MoO₁₂W₃ in Pmm2, +1% isotropic strain within the (010) plane by SevenNet-l3i5 (machine-learned potential) => energy relative to the unstrained cell 1.951 meV/atom, mean in-plane stress, positive in tension 2.110 GPa
Y3Sc3Al2N8 in R3m, +1.5% uniaxial strain along [1-100], other dimensions held by r2SCAN => energy relative to the unstrained cell 2.929 meV/atom, uniaxial stress, positive in tension 5.214 GPa
Al₄Co₃Cu in P4/mmm, uniaxially strained by +2.4% along [100], zero transverse strain by r2SCAN (remark: doubtful) => energy relative to the unstrained cell 6.026 meV/atom
Ga2PAs in Cm, +1% biaxial strain in the (010) plane by PBEsol => energy relative to the unstrained cell 2.204 meV/atom, mean in-plane stress, positive in tension 1.637 GPa
CCu₃S₄ in I4̄2m, -1% axial strain in the [001] direction by HSE06 => energy relative to the unstrained cell 0.284 meV/atom, uniaxial stress, positive in tension -0.690 GPa
Al₃As₂B₄P₅ in Imm2, +1.5% isotropic strain within the (010) plane by PBEsol => energy relative to the unstrained cell 5.440 meV/atom, mean in-plane stress, positive in tension 3.764 GPa
GeS₄Sc₅Se in C2/m, +3.6% isotropic strain within the (010) plane by MACE-MPA-0 (machine-learned potential) => energy relative to the unstrained cell 23.66 meV/atom, mean in-plane stress, positive in tension 4.734 GPa
H-type lanthanum pyrosilicate, uniaxially strained by +1.6% along [010], zero transverse strain by r2SCAN => energy relative to the unstrained cell 1.785 meV/atom, uniaxial stress, positive in tension 2.647 GPa